crystal & symmetry & system & functional & remark & result \\
\hline
amorphous SiO2 with 4.1 F per nm² & - & ligand transfer F* + SnCl4 → Cl* + SnFCl3, which hands Cl to a top Si atom (originally bonded to 3 O and 1 F), 1.45 nm² cell & r2SCAN+rVV10 & this method missed its lab check on barriers; one patch of a glass that a learned potential made; the surface is metastable, as it has a lower form & intrinsic activation energy (relative to the adsorbed reactant) 1.55 eV; relative energy of the transition state, with the separated reactants as zero 0.95 eV; energy barrier of the back reaction from the adsorbed products 0.42 eV; largest cumulative energy rise from any state to a later one on the reaction and desorption pathway 1.55 eV \\
Al(100) surface carrying 6.3 adsorbed nitrogen atoms per nm², with no termination before adsorption & - & reaction N(g) → N(surface), surface unit cell of 1.27 nm² & r2SCAN+rVV10 & this method missed its lab check; a rebuilt layer, which a real surface needn't reach & mean reaction energy between zero coverage and this coverage -6.76 eV \\
a-InZnO (In:Zn = 1:3) & - & O atom (neighbours Zn at 1.96 Å (which has 4 O), Zn at 1.97 Å (3 O), Zn at 2.06 Å (5 O), In at 2.18 Å (4 O); 2.49 Å from the defect) at an O vacancy holding one H (charge -1; as H on metal; the missing O was bonded to 1 In and 3 Zn; nearest metals In at 1.7 Å, Zn at 1.9 Å, Zn at 2.0 Å, Zn at 2.2 Å and Zn at 3.1 Å) & HSE06 ΔSCF on r2SCAN geometries & not checked against measurements; a learned potential made the glass; it may ionize in a larger cell; metals trap two of the electrons, and in HSE06 such forms are almost never as stable as charge +1; without the cell's charged background, about 0.2 eV higher per unit of positive charge & O 1s chemical shift in binding energy, referenced to the average of all O sites in the defect-free film -0.41 eV \\
aluminium arsenide (AlAs) & F-43m & under uniaxial compression along [111], all other stress components relaxed & r²SCAN & - & Al-As bond length (most elongated or least shortened bond) under a compressive strain of 0% 2.457 angstrom; Al-As bond length (most elongated or least shortened bond) under a compressive strain of 0.8% 2.456 angstrom; Al-As bond length (most elongated or least shortened bond) under a compressive strain of 2% 2.453 angstrom; Al-As bond length (most elongated or least shortened bond) under a compressive strain of 4% 2.450 angstrom; Al-As bond length (most elongated or least shortened bond) under a compressive strain of 6% 2.446 angstrom; Al-As bond length (most elongated or least shortened bond) under a compressive strain of 8% 2.444 angstrom \\
4H-SiC(0001), with one H on each top Si atom & - & band of the antisymmetric Hf-N stretch of N bonded to two C and Hf (mixed with the rock of CH3 bonded to N; symmetric N-C stretch of CH3 bonded to N; 2 modes per cell) at the reacting site after the step Si-H* + Hf(NMe2)4 → Si-Hf(NMe2)3* + HNMe2, 1.0 nm² cell & PBEsol & not checked against measurements; the product may have lower forms & surface-normal component of the infrared intensity per cell 0.2 km/mol \\
ditantalum carbide (Ta$_2$C) & P-3m1 & Re diffusion via vacancies, at a Ta lattice site with a paired Ta vacancy, rich limits bounded by the pure elements or by spontaneously forming vacancies, no competing compounds included & PBEsol on r2SCAN geometries & the same calculation in r2SCAN missed its lab check; a structure wasn't relaxed in its final electronic state; diffusion in real samples may be far faster & diffusion activation energy at the equilibrium vacancy concentration under Ta-rich conditions 9.57 eV; diffusion activation energy at the equilibrium vacancy concentration under C-rich conditions 8.57 eV \\
Si0.5Ge0.5(100)-(2×1), with one H on each dimer atom & - & etch step (*Ge)GeH3 → *GeH + GeH2(g) (GeH2 leaving; once the site has reacted with 2 H2), 1.22 nm² cell & r2SCAN+rVV10 & its k-points omit Γ, so the gap may be too wide; one random arrangement of the alloy & calculated pre-reaction bandgap of the thin slab with surface states 1.80 eV \\
c-diindium trioxide & - & $\mathrm{Vac_{In}}$–$\mathrm{Ga_{In}}$, In sites: CN = 6 to O, d$_{avg}$ = 2.19 Å, and CN = 6 to O, d$_{avg}$ = 2.19 Å, M = 0 μB (q = -1), 1 μB (q = -2), metastable at q = -1 & DD-r2SCAN & a lower electronic state was found; one charge is never the lowest (negative U); one vibration describes it poorly; such barriers missed their lab check, and real ones can be far lower & classical activation energy for electron capture at charge -1, from the CC diagram 0.78 eV \\
solid Pt(C9H5F5NO)2 (C9H5F5NO has SMILES [O-]C(=Cc1ccccn1)C(F)(F)C(F)(F)F) & - & molecular crystal, space group P21/c, Z = 2 in the primitive cell, hypothetical structure based on the Pd analogue & r2SCAN+rVV10//rev-vdW-DF2 & the same calculation in rev-vdW-DF2 missed its lab check on differences between like compounds & heat of sublimation at 298 K 172.7 kJ mol⁻¹ \\
diamond (carbon) & - & $\mathrm{Pt_{C}}$, charge -2, spin 1, about C3v symmetry, nucleus: Pt with 7 C at 1.89 to 2.52 Å, part of the defect and with the most spin & PBEsol on HSE06 geometries & transition-metal guests' couplings missed their lab check; the ground state is unsure; the orbital term is left out, and may be large & ¹⁹⁵Pt dipolar hyperfine constant A$_{dip}$ (A$_∥$ = A$_{iso}$ + 2A_dip) -204 MHz \\
amorphous 2:3:1 indium-gallium-zinc oxide & - & O atom (neighbours Zn at 1.93 Å (which has 4 O), In at 2.10 Å (5 O), In at 2.16 Å (5 O); 2.26 Å from the defect) at an O vacancy holding one H (charge +1; as H on metal; the missing O was bonded to 2 In and 1 Ga; nearest metals Ga at 1.9 Å, In at 1.9 Å, In at 2.5 Å, Ga at 2.9 Å and Zn at 3.0 Å) & LAK ΔSCF on r2SCAN geometries & not checked against measurements; a learned potential made the glass; without the cell's charged background, about 0.2 eV higher per unit of positive charge & O 1s chemical shift in binding energy, referenced to the average of all O sites in the defect-free film 0.25 eV \\
amorphous InGaZnO$_4$ with a surface OH density of 6.9 nm⁻² & - & band of the Ga-O stretch of O bonded to Ga and Si (mixed with the symmetric Si-O stretch of O bonded to Ga and Si; the lower in wavenumber of 2 such; one mode per cell) at the reacting site after the step O-H* + O-SiMe2(NMe2)* → (O)2SiMe2* + HNMe2 (earlier: SiMe2(NMe2)2 binds at O-H and loses NMe2 as HNMe2), 1.2 nm² supercell & PBEsol & such values missed their lab check in r2SCAN+rVV10; one small patch, and a learned potential made the glass; the product may have lower forms & ν̃_harm 508 cm⁻¹ \\
Al(CH$_3$)$_2$Cl(ad) → Al(CH$_3$)$_2$(ad) + Cl(ad) on Al/Sc-terminated Al$_3$Sc(111) precovered with 16.4 × 10¹⁴ Al atoms/cm² & - & 1.16 nm² surface supercell & harmonic transition-state theory on r2SCAN+rVV10//rev-vdW-DF2 & the same calculation in rev-vdW-DF2 missed its lab check on clean surfaces' barriers; the surface itself rearranges; an adsorbed state may be short-lived; may be too fast, as any rise to the separated fragments isn't counted & log10 k$_f$(200 °C) in s⁻¹ 8.3; log10 k$_f$(300 °C) in s⁻¹ 9.2; log10 k$_f$(400 °C) in s⁻¹ 9.7 \\
Si(100)-(2×1), with one H on each dimer atom, after adding 5.1 HF per nm² & - & one impact of a neutral 25 eV Ar atom, incident along the surface normal, aim point 0.1 Å from the topmost Si, trajectory 1.17 Å from one H (1.0 Å above the top) and 1.29 Å from another H (0.5 Å above the top), T = 0 K & r2SCAN+rVV10 on r2SCAN geometries & not checked against measurements; a longer run might end differently; one trajectory, not a mean & net energy change of the relaxed slab plus any departed species at rest, relative to the pristine slab and the free projectile 2.49 eV \\
the aqueous cleavage of the Si-O bond of Si(C(CH3)3)(CH3)2-OSiH3 (a cluster model of a silylated oxide or low-k film) by HF2⁻ & - & 3 further explicit waters, etchant at 1 mol/L, an alternative to the lowest path found, associative path & ωB97M-V/SMD//B3LYP-D4 & this method missed its lab check & activation free energy at 25 °C (largest rise from the reactants or any earlier minimum) 98.8 kJ mol⁻¹ \\
amorphous 2:1:3 indium-gallium-zinc oxide & - & In atom (bonded to 6 O; to 5 O without the defect; 2.94 Å from the defect) at interstitial H (charge -1; as a hydroxyl; nearest metals Zn at 2.5 Å, Ga at 2.7 Å, Zn at 2.7 Å, In at 2.9 Å and In at 2.9 Å) & r²SCAN & such values missed their lab check, which had only other elements; a learned potential made the glass; it may ionize in a larger cell; metals trap two of the electrons, and in HSE06 such forms are almost never as stable as charge +1; includes a lasting rearrangement of the glass; the sign means little, as η is near 1 & ¹¹⁵In NQCC (C_Q) -93 MHz; EFG asymmetry parameter η 0.98 \\
diamond-cubic germanium & - & $\mathrm{Vac_{Ge}}$–$\mathrm{C_{Ge}}$, at the measured lattice, charge -3, spin 1/2, about Cs symmetry, nucleus: Ge with 4 Ge at 2.45 Å, 6.43 Å from the atom with the most spin, mean of 3 alike & r2SCAN on HSE06 geometries & the isotropic part lacks core polarization & isotropic component of the germanium-73 hyperfine tensor -2.05 MHz; uniaxial part (A∥ − A$_{iso}$)/2 of the Ge-73 hyperfine tensor -0.63 MHz \\
surface reaction CH$_3$OH* + Br* ⟶ CH$_3$O* + HBr* on the W(110) slab & - & - & r2SCAN+rVV10//rev-vdW-DF2 & not checked against measurements & reaction energy with each species adsorbed separately 1.12 eV \\
atomic I adsorbed on Si-terminated CoSi2(111) precovered with 2.7 Me-amd per nm² & - & 1.49 nm² cell, Me-amd: N,N'-dimethylacetamidinate & r2SCAN+rVV10//rev-vdW-DF2 & the same calculation in rev-vdW-DF2 missed its lab check on clean surfaces; the layer rearranges into a lower form than its reference; the layer has a lower arrangement that the search missed & energy of adsorption (negative = exothermic) -2.84 eV \\
hydroxylated h-La$_2$O$_3$(0001) slab carrying 10.0 OH groups per nm² & - & band of the O-H stretch of weakly hydrogen-bonded OH bonded to two La (one mode per cell) at the reacting site before the step O-H* + MoO2Cl2 → O-MoO2Cl* + HCl, 1.2 nm² supercell & r2SCAN+rVV10 & such values missed their lab check in r2SCAN+rVV10; one of several forms of this termination & ν̃_harm 3796 cm⁻¹; harmonic vibrational frequency upon H-to-D isotopic substitution 2762 cm⁻¹ \\
AlCl3 adsorbed on Al-terminated RuAl(100) precovered with 2.5 acac per nm² & - & 1.61 nm² cell, acac: acetylacetonate & RPBE//rev-vdW-DF2 & the same calculation in rev-vdW-DF2 missed its lab check on clean surfaces; the clean surface's cell may differ in width; it binds differently on the clean surface & change in E$_{ads}$ with respect to the pristine surface (positive = less strongly bound) 0.99 eV \\
amorphous Ga-Zn oxide (Ga:Zn = 1:1) & - & Ga atom (with a share of the trapped electrons; neighbours O at 1.89, 1.93 and 1.98 Å; nearest metal Ga at 2.54 Å; 1.55 Å from the defect) at an O vacancy (charge 0; the missing O was bonded to 2 Ga and 1 Zn; nearest metals Ga at 1.5 Å, Ga at 1.7 Å, Zn at 2.5 Å, Ga at 3.5 Å and Ga at 3.8 Å) & LAK on r2SCAN geometries & such values missed their lab check; a learned potential made the glass & ⁷¹Ga quadrupole coupling constant (C_Q) 26.9 MHz; EFG asymmetry parameter η 0.79 \\
tantalum(III) nitride (TaN) & P-6m2 & $\mathrm{Os_{i}}$ & RPBE on r2SCAN geometries & not checked against measurements & heat of solution of Os from bulk osmium 12.27 eV \\
wurtzite aluminium nitride & - & $\mathrm{Vac_{N}}$–$\mathrm{Ge_{Al}}$, N↑ − N↓ equivalent to 1 μB at q = +1 and 0 μB at q = 0 & HISS & - & offset ΔQ of the potential energy curve minima for charge states +1 and 0 1.72 amu^½ Å; peak atomic displacement for the +1/0 charge-state pair 0.15 angstrom \\
Co substituting for Al at the coincidence interface of Al-terminated θ-CuAl2(001) with Ti(0001) & - & 1 solute per 1.08 nm², 3:15 surface unit cell match, twist angle 15°, Ti strain 0.1% and -3.6% & RPBE & not checked against measurements; an idealized interface, with no sites tried inside the Ti; the partner has distorted; may depend strongly on the coverage; the interface was relaxed in a higher electronic state & E$_{seg}$ at the most stable segregation site, relative to a substitutional site in bulk CuAl$_2$ (negative if bound) -0.97 eV \\
wurtzite gallium mononitride & - & $\mathrm{Li_{i}}$–$\mathrm{B_{Ga}}$, charge +1, Cs symmetry, local vibrational mode: the 9th highest of 9, in a phonon gap & r²SCAN & its lab check passed, but had no case like this & harmonic isotope shift for ⁷Li → ⁶Li substitution at the defect Li site 2.9 cm⁻¹; Δω$_{harm}$ (¹¹B→¹⁰B at defect B) 2.6 cm⁻¹ \\
amorphous In-Ga oxide (In:Ga = 1:2) & - & O atom (neighbours Ga at 1.84 Å (which has 4 O), Ga at 1.90 Å (4 O), Ga at 1.93 Å (4 O); 3.87 Å from the defect) at an O vacancy (charge +2; the missing O was bonded to 2 In and 1 Ga; nearest metals Ga at 2.2 Å, In at 2.5 Å, Ga at 2.5 Å, In at 2.9 Å and In at 3.5 Å) & r2SCAN with half a core hole & such values missed their lab check; a learned potential made the glass & change in oxygen K-edge X-ray absorption onset energy from that of the same atom without the defect 0.53 eV; O K-edge XAS spectral centroid relative to that of the same atom in the absence of the defect 0.01 eV \\
a single Rh adatom at an A step (with a square microfacet) of Os(0001) & - & - & r2SCAN+rVV10 & this method missed its lab check on metal adatoms & adatom binding energy at the foot of the step, relative to the free atom (negative if bound) -6.557 eV \\
Si–Sn bond cleavage in SiH$_2$(OH)-SnH$_3$ (a cluster model of SiGeSn) by F⁻ in aqueous solution & - & 1 M etchant, 3 more waters treated explicitly, associative channel & r2SCAN-D4/SMD//B3LYP-D4 & this method missed its lab check & ΔG$_{RC}$ relative to isolated reactants (T = 25 °C) 16.2 kJ mol⁻¹; G(first intermediate, adduct) − G(separated reactants) at 25 °C 27.8 kJ mol⁻¹; G$_{rel}$ of intermediate 2 after bond scission and attachment of a new group to the center (25 °C, reference: separated reactants) -22.7 kJ mol⁻¹; TS3 free energy referenced to the free reactants (H transfer, 25 °C) 1.2 kJ mol⁻¹; Gibbs free energy of the product complex relative to the separated reactants at 25 °C -49.3 kJ mol⁻¹ \\
amorphous ZrO2 on amorphous SiO2 & - & O atom (bonded to 1 H at 0.96 Å, 1 Si at 1.67 Å and 1 Zr at 2.28 Å; bonded to the added H; 1.6 Å into the amorphous SiO2 from the interface) at interstitial H (charge +1; 2.0 Å into the amorphous SiO2 from the interface) in a stack & HSE06 ΔSCF & atoms' shifts narrowly missed their lab check; one small model of the interface; not converged with the cell's size & E$_B$(O 1s, with defect) − E$_B$(O 1s, same atom without defect) 3.50 eV \\
the gas-phase ligand exchange Ir(acac)(cod) + AlI3 → Ir(cod)I + Al(acac)I2 & - & acac: acetylacetonate, cod: 1,5-cyclooctadiene & ωB97M-V//ωB97X-D3(BJ) & not checked against measurements & singlet TS enthalpy at 298 K with respect to the isolated reactants (step 2 of 2) -128.1 kJ mol⁻¹ \\
sandwich of non-crystalline SiO$_2$ between molybdenum (110) slabs enriched in oxygen by 1.8 atoms per nm² & - & O atom (bonded to 1 Si at 1.57 Å and 1 Mg at 1.84 Å with an angle of 123°; bonded to the added Mg; 4.6 Å into the amorphous SiO2 from the electrode's outer plane) at Mg on Si's site (3.2 Å into the amorphous SiO2 from the electrode's outer plane) in a stack & LAK ΔSCF on r2SCAN geometries & atoms' shifts narrowly missed their lab check; one small model of the interface; the stack has a lower, rebuilt form; includes a wider rearrangement of the stack & E$_B$(O 1s, with defect) − E$_B$(O 1s, same atom without defect) -1.50 eV \\